Compound & Space group & Functional & Result \\
\hline
La$_{2}$Cu$_{2}$Al$_{3}$ & No. 12 & r2SCAN meta-GGA & 46 component of the elastic stiffness tensor in Voigt notation 0.0 GPa \\
AgTe$_{2}$F$_{9}$ & No. 2 & r2SCAN meta-GGA & 45 component of the elastic stiffness tensor in Voigt notation 3.7 GPa; 46 component of the elastic stiffness tensor in Voigt notation 2.3 GPa; 56 component of the elastic stiffness tensor in Voigt notation 1.8 GPa \\
Cu2FeInSe4 & I-42m & r2SCAN meta-GGA & 11 component of the elastic stiffness tensor in Voigt notation 85.5 GPa; 12 component of the elastic stiffness tensor in Voigt notation 58.4 GPa; 13 component of the elastic stiffness tensor in Voigt notation 56.6 GPa; 33 component of the elastic stiffness tensor in Voigt notation 84.2 GPa; 44 component of the elastic stiffness tensor in Voigt notation 29.6 GPa; 66 component of the elastic stiffness tensor in Voigt notation 31.7 GPa \\
La$_{2}$RhIr & No. 38 & r2SCAN meta-GGA & 11 component of the elastic stiffness tensor in Voigt notation 119 GPa; 12 component of the elastic stiffness tensor in Voigt notation 76.9 GPa; 13 component of the elastic stiffness tensor in Voigt notation 82.9 GPa; 22 component of the elastic stiffness tensor in Voigt notation 127 GPa; 23 component of the elastic stiffness tensor in Voigt notation 64.4 GPa; 33 component of the elastic stiffness tensor in Voigt notation 99.5 GPa \\
SrVCoAs2 & I-4m2 & r2SCAN meta-GGA & 11 component of the elastic stiffness tensor in Voigt notation 128 GPa; 12 component of the elastic stiffness tensor in Voigt notation 24.0 GPa; 13 component of the elastic stiffness tensor in Voigt notation 47.2 GPa; 33 component of the elastic stiffness tensor in Voigt notation 92.4 GPa; 44 component of the elastic stiffness tensor in Voigt notation 19.1 GPa; 66 component of the elastic stiffness tensor in Voigt notation 38.4 GPa \\
Nd$_{3}$Cu$_{4}$Sn$_{4}$ & No. 71 & r2SCAN meta-GGA & 44 component of the elastic stiffness tensor in Voigt notation 46.1 GPa; 55 component of the elastic stiffness tensor in Voigt notation 55.0 GPa; 66 component of the elastic stiffness tensor in Voigt notation 65.4 GPa \\
Zr$_{4}$CoNi$_{3}$ & No. 25 & r2SCAN meta-GGA & 44 component of the elastic stiffness tensor in Voigt notation 79.2 GPa; 55 component of the elastic stiffness tensor in Voigt notation 6.5 GPa; 66 component of the elastic stiffness tensor in Voigt notation 67.2 GPa \\
HfCoAl2 & Cmcm & r2SCAN meta-GGA & 44 component of the elastic stiffness tensor in Voigt notation 99.1 GPa; 55 component of the elastic stiffness tensor in Voigt notation 141 GPa; 66 component of the elastic stiffness tensor in Voigt notation 72.2 GPa \\
Y$_{5}$Sb$_{4}$Te & No. 87 & r2SCAN+rVV10 & 11 component of the elastic stiffness tensor in Voigt notation 147 GPa; 12 component of the elastic stiffness tensor in Voigt notation 33.8 GPa; 13 component of the elastic stiffness tensor in Voigt notation 18.3 GPa; 33 component of the elastic stiffness tensor in Voigt notation 166 GPa; 44 component of the elastic stiffness tensor in Voigt notation 28.5 GPa; 66 component of the elastic stiffness tensor in Voigt notation 44.2 GPa \\
CaLaSi$_{2}$ & No. 63 & r2SCAN meta-GGA & 11 component of the elastic stiffness tensor in Voigt notation 118 GPa; 12 component of the elastic stiffness tensor in Voigt notation 36.0 GPa; 13 component of the elastic stiffness tensor in Voigt notation 49.3 GPa; 22 component of the elastic stiffness tensor in Voigt notation 71.0 GPa; 23 component of the elastic stiffness tensor in Voigt notation 20.6 GPa; 33 component of the elastic stiffness tensor in Voigt notation 146 GPa \\
VNbGe₄ & C2/m & r2SCAN meta-GGA & 11 component of the elastic stiffness tensor in Voigt notation 323 GPa; 12 component of the elastic stiffness tensor in Voigt notation 80.5 GPa; 13 component of the elastic stiffness tensor in Voigt notation 49.5 GPa; 22 component of the elastic stiffness tensor in Voigt notation 237 GPa; 23 component of the elastic stiffness tensor in Voigt notation 118 GPa; 33 component of the elastic stiffness tensor in Voigt notation 272 GPa \\
InAl$_{2}$N$_{3}$ & No. 9 & r2SCAN meta-GGA & 11 component of the elastic stiffness tensor in Voigt notation 357 GPa; 12 component of the elastic stiffness tensor in Voigt notation 118 GPa; 13 component of the elastic stiffness tensor in Voigt notation 81.9 GPa; 22 component of the elastic stiffness tensor in Voigt notation 355 GPa; 23 component of the elastic stiffness tensor in Voigt notation 87.6 GPa; 33 component of the elastic stiffness tensor in Voigt notation 370 GPa \\